DFT results

Formula	Space group	Theory	Elastic shear modulus [GPa]	Young's modulus E [GPa]
Ba2ZnS3	Pnma	r2SCAN	27	68